Computed values

Q: What does r2SCAN+SOC give for the (11-20) surface of ZrNbW2N4 in P-6m2 (7.3 Å film)?
A: The calculated band gap is 0.0 eV.